DFT results

hexagonal Ru (ruthenium metal) in P6<sub>3</sub>/mmc, no. 194, Ti_Ru-O_i pair, 96-site supercell by r2SCAN meta-GGA (remark: not checked against measurements; only an order of magnitude, with no vibrational entropy) => equilibrium log₁₀[c<sub>pair</sub>/(c<sub>1</sub> c<sub>2</sub>)] in dilute solution at 100 °C (c<sub>1</sub> and c<sub>2</sub> for unpaired atoms, all concentrations per host atom) 14.6, equilibrium log₁₀[c<sub>pair</sub>/(c<sub>1</sub> c<sub>2</sub>)] in dilute solution at 400 °C (c<sub>1</sub> and c<sub>2</sub> for unpaired atoms, all concentrations per host atom) 8.4